cubic Au2O (space group Pn-3m, no. 224) was studied in PBEsol, where its shear modulus (Hill average) equals 2.15 GPa, its Young's modulus (Hill average) equals 6.40 GPa, its elastic constant C11 equals 123.0 GPa, its elastic constant C12 equals 117.2 GPa, its elastic constant C44 equals 1.74 GPa and its Poisson's ratio (Hill average) equals 0.491.
rhombohedral MgHgCd3S5 (space group R3m, no. 160) was studied in PET-OMat-S (machine-learned potential), where its shear modulus (Hill average) equals 17.55 GPa, its Young's modulus (Hill average) equals 47.41 GPa, its Poisson's ratio (Hill average) equals 0.351, its longitudinal speed of sound in a polycrystal equals 4.043 km/s, its transverse speed of sound in a polycrystal equals 1.939 km/s and its elastic Debye temperature equals 219.9 K.
Within MACE-MPA-0 (machine-learned potential), Ni3In5Al (space group P3m1) is found to have a shear modulus (Hill average) of 33.41 GPa, a Young's modulus (Hill average) of 87.06 GPa, an elastic constant C11 of 117.4 GPa, an elastic constant C12 of 51.51 GPa, an elastic constant C13 of 52.06 GPa and an elastic constant C33 of 116.7 GPa.
SrCdAsF (space group P4/nmm) was studied in SevenNet-l3i5 (machine-learned potential), where its shear modulus (Hill average) equals 21.53 GPa, its Young's modulus (Hill average) equals 55.57 GPa, its elastic constant C11 equals 92.38 GPa, its elastic constant C12 equals 30.15 GPa, its elastic constant C13 equals 26.44 GPa and its elastic constant C33 equals 58.02 GPa.
C15 Laves phase BaPt2 was studied in MACE-MPA-0 (machine-learned potential), where its shear modulus (Hill average) equals 36.42 GPa, its Young's modulus (Hill average) equals 96.83 GPa, its elastic constant C11 equals 131.8 GPa, its elastic constant C12 equals 76.01 GPa, its elastic constant C44 equals 43.53 GPa and its Poisson's ratio (Hill average) equals 0.329.
beta-Sn3N4 was studied in r2SCAN, where its shear modulus (Hill average) equals 38.36 GPa, its Young's modulus (Hill average) equals 104.5 GPa, its elastic constant C11 equals 165.4 GPa, its elastic constant C12 equals 112.9 GPa and its elastic constant C13 equals 77.95 GPa. In experiments on Sn3N4 (γ, spinel, Fd-3m), the shear modulus is 64 GPa (nanoindentation).
Within PET-OMat-S (machine-learned potential), monoclinic Pd3Ir (space group C2/c, no. 15) is found to have a shear modulus (Hill average) of 70.75 GPa, a Young's modulus (Hill average) of 189.3 GPa, a Poisson's ratio (Hill average) of 0.338, a longitudinal speed of sound in a polycrystal of 4.520 km/s, a transverse speed of sound in a polycrystal of 2.236 km/s and an elastic Debye temperature of 302.9 K.
Within MACE-MPA-0+D3(BJ) (machine-learned potential), monoclinic MgCdZn2S4 (space group Pm, no. 6) is found to have a shear modulus (Hill average) of 23.00 GPa and a Young's modulus (Hill average) of 62.08 GPa.
tetragonal CSi5N8 (space group I-4, no. 82) was studied in PET-OMat-S+D3(BJ) (machine-learned potential), where its shear modulus (Hill average) equals 176.9 GPa, its Young's modulus (Hill average) equals 436.5 GPa, its elastic constant C11 equals 424.7 GPa, its elastic constant C12 equals 232.2 GPa, its elastic constant C13 equals 177.7 GPa and its elastic constant C33 equals 439.3 GPa.
Within PBEsol, rhombohedral InGaPSb (space group R3m, no. 160) is found to have a shear modulus (Hill average) of 31.23 GPa, a Young's modulus (Hill average) of 79.47 GPa, an elastic constant C11 of 106.7 GPa, an elastic constant C12 of 37.92 GPa, an elastic constant C13 of 29.98 GPa and an elastic constant C33 of 114.8 GPa.
orthorhombic ordered Si0.5Ge0.5 (space group Pmma, no. 51) was studied in GFN1-xTB (tight binding), where its shear modulus (Hill average) equals 38.83 GPa and its Young's modulus (Hill average) equals 99.76 GPa.
KLaMoO4 (space group P4/nmm) was studied in MACE-MPA-0 (machine-learned potential), where its shear modulus (Hill average) equals 34.73 GPa, its Young's modulus (Hill average) equals 90.72 GPa, its elastic constant C11 equals 130.2 GPa, its elastic constant C12 equals 34.89 GPa, its elastic constant C13 equals 62.75 GPa and its elastic constant C33 equals 124.2 GPa.
Within GFN1-xTB (tight binding), trigonal AlB3N2As2 (space group P3m1, no. 156) is found to have a shear modulus (Hill average) of 81.63 GPa, a Young's modulus (Hill average) of 210.8 GPa, an elastic constant C11 of 269.1 GPa, an elastic constant C12 of 156.7 GPa, an elastic constant C13 of 65.65 GPa and an elastic constant C33 of 399.4 GPa.
tetragonal Ba2FeNbO6 (space group P4/mmm, no. 123) was studied in MACE-MPA-0 (machine-learned potential), where its shear modulus (Hill average) equals 77.56 GPa, its Young's modulus (Hill average) equals 196.0 GPa, its elastic constant C11 equals 257.1 GPa, its elastic constant C12 equals 92.03 GPa, its elastic constant C13 equals 92.93 GPa and its elastic constant C33 equals 187.1 GPa.
rhombohedral ordered Ta0.8Nb0.2C (space group R-3m, no. 166) was studied in PET-OMat-S (machine-learned potential), where its shear modulus (Hill average) equals 174.8 GPa, its Young's modulus (Hill average) equals 441.6 GPa, its elastic constant C11 equals 531.1 GPa, its elastic constant C12 equals 181.4 GPa, its elastic constant C13 equals 218.9 GPa and its elastic constant C33 equals 493.1 GPa.
TiSiC2 (space group P63mc) was studied in MACE-MPA-0 (machine-learned potential), where its shear modulus (Hill average) equals 73.09 GPa, its Young's modulus (Hill average) equals 191.3 GPa, its elastic constant C11 equals 300.6 GPa, its elastic constant C12 equals 136.0 GPa, its elastic constant C13 equals 89.30 GPa and its elastic constant C33 equals 277.0 GPa.
Within PET-MAD-S 1.6 (machine-learned potential), antiperovskite La3InC is found to have a shear modulus (Hill average) of 37.83 GPa, a Young's modulus (Hill average) of 96.17 GPa, an elastic constant C11 of 126.3 GPa, an elastic constant C12 of 41.81 GPa, an elastic constant C44 of 35.16 GPa and a Poisson's ratio (Hill average) of 0.271.
Within r2SCAN, tetragonal ordered Sn0.25Si0.25Ge0.5 (space group P-4m2, no. 115) is found to have a shear modulus (Hill average) of 47.01 GPa, a Young's modulus (Hill average) of 114.5 GPa, an elastic constant C11 of 138.6 GPa, an elastic constant C12 of 20.32 GPa and an elastic constant C13 of 44.32 GPa.
Within PET-MAD-S 1.6 (machine-learned potential), orthorhombic TaVP2 (space group Pmm2, no. 25) is found to have a shear modulus (Hill average) of 117.4 GPa, a Young's modulus (Hill average) of 287.4 GPa, a Poisson's ratio (Hill average) of 0.224, a longitudinal speed of sound in a polycrystal of 6.269 km/s, a transverse speed of sound in a polycrystal of 3.740 km/s and an elastic Debye temperature of 505.1 K.
Within r2SCAN, orthorhombic AlGa2Sb3 (space group Imm2, no. 44) (at 8 gigapascals) is found to have a shear modulus (Hill average) of 35.35 GPa, a Young's modulus (Hill average) of 93.55 GPa, a Poisson's ratio (Hill average) of 0.323, a longitudinal speed of sound in a polycrystal of 4.887 km/s and a transverse speed of sound in a polycrystal of 2.499 km/s.
wurtzite AlAs was studied in RPBE, where its shear modulus (Hill average) equals 38.22 GPa, its Young's modulus (Hill average) equals 95.52 GPa, its elastic constant C11 equals 119.5 GPa, its elastic constant C12 equals 41.49 GPa and its elastic constant C13 equals 28.76 GPa. Experiment gives AlAs (F-43m) a shear modulus of 44 GPa and a Young's modulus of 116 GPa.
hexagonal Cr4ZnGeC2 (space group P-6m2, no. 187) was studied in SevenNet-l3i5 (machine-learned potential), where its shear modulus (Hill average) equals 50.25 GPa, its Young's modulus (Hill average) equals 135.6 GPa, its elastic constant C11 equals 222.7 GPa, its elastic constant C12 equals 107.2 GPa, its elastic constant C13 equals 110.2 GPa and its elastic constant C33 equals 253.2 GPa.
Sn3GePb2 (space group Imm2) was studied in PET-MAD-S 1.6 (machine-learned potential), where its shear modulus (Hill average) equals 16.95 GPa and its Young's modulus (Hill average) equals 44.57 GPa.
monoclinic Sc2AlN3 (space group C2/m, no. 12) was studied in SevenNet-0 (machine-learned potential), where its shear modulus (Hill average) equals 121.0 GPa and its Young's modulus (Hill average) equals 310.6 GPa.